We ran PBE+D3(BJ) on a neutral Hf-on-Zr antisite in Hf2Se6Zr (P-3m1) (36 atoms per supercell) and found that its average outward relaxation of the first-neighbor shell around the defect is -0.018 Å and its maximum host-atom displacement is 0.018 Å.

When a neutral Mo-on-Ru antisite in MoRu (P-6m2) (36-atom simulation cell, +1.2% equibiaxial strain parallel to (0001)) is calculated with GGA-PBEsol, the average outward relaxation of the first-neighbor shell around the defect is 0.019 Å and the maximum host-atom displacement is 0.022 Å.

When a neutral Ca vacancy defect (15-fold site) in AuCa2N (P21/m) (32 atoms per supercell) is calculated with GGA-PBEsol, the average outward relaxation of the first-neighbor shell around the defect is 0.301 Å and the maximum host-atom displacement is 1.041 Å.

When a neutral N vacancy defect (site 1 of 3) in InN5Sc4 (R-3m) (30 atoms per supercell) is calculated with r²SCAN, the average outward relaxation of the first-neighbor shell around the defect is 0.097 Å and the maximum host-atom displacement is 0.099 Å.